* K2PdS2 in Pbam: LDA (VWN) (remark: doubtful: it includes the strain energy of another functional's geometry) ΔE relative to Immm 26.82 meV atom⁻¹
* Cu₄Al₃ in C2/m: HSE06 (remark: doubtful) ΔE relative to Immm 24.17 meV atom⁻¹